First-principles data

DFT (PBEsol) gives the (100) surface of Ca2CuO2Cl2 (space group I4/mmm) (7.7 Å film) an average nearest-neighbor distance of 2.257 Å, a film thickness (nucleus to nucleus) of 6.771 Å and a min. internuclear distance of 1.900 Å.

DFT (PBEsol) predicts that the (110) surface of full-Heusler Co2FeAl (4.0-Å-thick slab) has an average nearest-neighbor distance of 2.358 Å and a film thickness (nucleus to nucleus) of 2.364 Å.

DFT (PBE) predicts that the (010) surface of monoclinic Ga2AlNP2 (space group Cm) (7.3-Å-thick slab) has an average nearest-neighbor distance of 2.048 Å, a film thickness (nucleus to nucleus) of 6.221 Å and a min. internuclear distance of 1.807 Å.

DFT (PBEsol) gives the (110) surface of tetragonal Zr4TaC5 (space group I4/mmm) (6.9-Å-thick slab) an average nearest-neighbor distance of 2.241 Å, a film thickness (nucleus to nucleus) of 4.684 Å and a min. internuclear distance of 2.073 Å.

DFT (PBEsol) gives the (100) surface of tetragonal RuPd2NiGe2 (space group P4/nmm) (7.3-Å-thick slab) an average nearest-neighbor distance of 2.437 Å, a film thickness (nucleus to nucleus) of 5.921 Å and a min. internuclear distance of 2.342 Å.

DFT (PBE) predicts that the (11-20) surface of hexagonal MoP (molybdenum phosphide) (space group P-6m2) (9.7-Å-thick slab) has an average nearest-neighbor distance of 2.426 Å, a film thickness (nucleus to nucleus) of 8.396 Å and a min. internuclear distance of 2.376 Å.

DFT (PBEsol) gives the (010) surface of TiMoPt2Ni2 (space group Cm) (5.5 Å film) an average nearest-neighbor distance of 2.457 Å, a film thickness (nucleus to nucleus) of 4.298 Å and a min. internuclear distance of 2.393 Å.

DFT (PBE) predicts that the (11-20) surface of trigonal ordered HgSe0.5Te0.5 (space group P3m1) (6.9-Å-thick slab) has an average nearest-neighbor distance of 2.702 Å, a film thickness (nucleus to nucleus) of 5.061 Å and a min. internuclear distance of 2.634 Å.